Within DFT (r2SCAN), CaNiGa6 in P4/mmm, No. 123 is found to have a lattice parameter along the a axis of 4.187 Å and a cell parameter along the c axis of 8.052 Å.
Within DFT-PBEsol, a Zr substitutional on Ti (site 2 of 2) in Bi2Ti4O11 in C2/m, No. 12 (1-in-8 replacement) is found to have a lattice parameter along the a axis of 14.87 Å, a cell parameter along the b axis of 3.784 Å, a cell parameter along the c axis of 10.23 Å, an average distance from the dopant site to its 6 nearest neighbors of 2.073 Å and a volume change per atom of 2.752 %.
Within DFT (r2SCAN), a Ga substitutional on Cu in chalcopyrite CuInS2 (1-in-8 replacement) is found to have a lattice parameter along the a axis of 5.596 Å, a cell parameter along the c axis of 11.15 Å, an average distance from the dopant site to its 4 nearest neighbors of 2.340 Å and a volume change per atom of 2.886 %.
Within DFT (r2SCAN), In substituting for Sn (site 1 of 3) in Ir5Sn7 in I4mm (1 in 21) is found to have a lattice parameter along the a axis of 8.568 Å, a cell parameter along the c axis of 6.518 Å, an average distance from the dopant site to its 5 nearest neighbors of 2.782 Å and a volume change per atom of 0.004 %.